Calculated properties

With PBEsol, we obtain for indium thallium scandium iodide (In2TlScI6) (No. 225) (at p = 8 GPa) a lattice constant a of 11.06 Å, a density of 6.093 g/cm³, a mean distance to the nearest neighbour of 2.933 Å and a mean distance from the I site to its 2 nearest neighbours of 2.764 Å.